DFT results

crystal	symmetry	case	functional	result
GeHfRh	P31m	-	DFT-PBEsol	mean density of states in a window of roughly ±0.4 eV centred on E_F 0.585 states/eV per atom
Co₂CuRu	I4̄m2	(100) face, slab thickness = 7.0 Å	rMS-RPBEl	mean density of states in a window of roughly ±0.2 eV centred on E_F 0.698 states/eV per atom; DOS spin polarization near E_F -3.55 %; highest spin magnetic moment among all atomic sites 2.051 μ_B
Ga₂Te₅	C2/m	-	HSE06+D3(BJ)	bulk modulus B_0 28 GPa
O₁₂ReSc₆	R3̄	neutral He interstitial (Heᵢ), 38-atom supercell, referenced to the pure elements	DFT-PBEsol	E_f 1.24 eV
Ag₅InSr	-	(100) surface slab, ca. 7 Å thick, outermost silver exchanged for gold	DFT-r2SCAN	mean density of states in a window of roughly ±0.2 eV centred on E_F 0.332 states/eV per atom
AlHf₂Ni₂Sb	I4̄2d	(010) face, slab thickness = 10.5 Å	r2SCAN+rVV10	ionisation energy 4.16 eV
AlC₄HfNb₆	P6̄m2	neutral Hf-on-Nb antisite defect (Hf(Nb)) (site 2 of 3), 48-atom supercell, referenced to the pure elements	DFT-r2SCAN	E_f -0.44 eV
Mg6RhAg	I4/mmm	neutral Rh vacancy, 72-atom cell	DFT-PBEsol	mean density of states in a window of roughly ±0.4 eV centred on E_F 0.354 states/eV per atom